Computed values

K3Sr(PO4)2 (C2/m) by r²SCAN => nearest neighbours (P–O) 1.54 Å, nearest neighbours (Sr–O) 2.43 Å, nearest neighbours (K–O) 2.58 Å
α-CrF$_6$Li$_3$ by HSE => calculated band gap 6.05 eV
GdNaS$_4$Si (P2$_1$, No. 4) by r²SCAN => mean Bader basin volume (Na) 10.3 Å³, mean Bader basin volume (Gd) 16.7 Å³, mean Bader basin volume (Si) 5.4 Å³, mean Bader basin volume (S) 32.0 Å³
SrYAgSe3 (P21/m) by r²SCAN+rVV10 => bulk modulus 50 GPa
C$_2$H$_7$N$_{11}$ (P$\bar{1}$, No. 2) by r²SCAN+rVV10 shifted to the HSE06 gap => refractive index at 589 nm (at 27° from c) 1.46, refractive index at 589 nm (at 27° from a) 1.86, refractive index at 589 nm (at 56° from b) 1.91
Al$_2$Co$_2$FeIr$_2$Ti (P$\bar{4}$m2, No. 115) by r²SCAN => unscreened plasma energy of free electrons 3.16 eV, least unscreened plasma energy over polarisations 2.02 eV, lowest plasmon 19.44 eV, sunlight absorbed by an opaque piece 49 %, daylight through a 10 nm film 14 %, width of hyperbolic range 0.00 eV
CmS (Fm$\bar{3}$m, No. 225) by r²SCAN => formation energy -2.15 eV/atom
BiGaPd$_5$ (P4/mmm, No. 123) by r²SCAN => states at the Fermi level 0.19 per eV per atom
Dy2Ru3Ge5 (Ibam) by r²SCAN => mean Bader basin volume (Dy) 16.2 Å³, mean Bader basin volume (Ru) 18.9 Å³, mean Bader basin volume (Ge) 17.0 Å³
AgCeCl$_6$Cs$_2$ (Fm$\bar{3}$m, No. 225) by r²SCAN+U shifted to the HSE06 gap => onset of direct absorption at 10 per μm 6.14 eV, direct absorption at 589 nm 0.00 per μm, efficiency of an ideal solar cell 0.5 μm thick by direct absorption 0.0 %
MnO$_4$SnZn (P4$_1$22, No. 91) by HSE => calculated least direct gap 2.63 eV, calculated band gap with spin-orbit coupling 2.63 eV
CuHf$_3$Rh$_2$Zn$_3$ (P$\bar{6}$2m, No. 189) by r²SCAN => states at Fermi level with spin-orbit coupling 0.50 per eV per atom, cohesive energy with spin-orbit coupling 4.67 eV/atom